## step MoCl4* + Si* → MoCl3* + SiCl* on Mo(110) with a preadsorbed Si coverage of 10.7 nm⁻², cell cross-section 1.12 nm^2
rev-vdW-DF2 results
remark: this method missed its lab check on clean surfaces' barriers; an adsorbed state may be short-lived; the saddle has no imaginary mode on a rigid slab; the surface itself rearranges; a lower minimum lies just before the saddle
ΔE‡ from the separately adsorbed reactants: 0.17 eV

## surface reaction CH2C(CH2)CH2O* + O* ⟶ CH2C(CH)CH2O* + OH* on the Ru(10-15) slab
rev-vdW-DF2 results
remark: this method missed its lab check
ΔE‡ from the separately adsorbed reactants: 1.63 eV

## surface reaction CCHCH2CCCHCHC* + O* ⟶ CCHCHCCCH2CC* + OH* on the Ir(211) slab
rev-vdW-DF2 results
remark: this method missed its lab check
ΔE‡ from the separately adsorbed reactants: 1.93 eV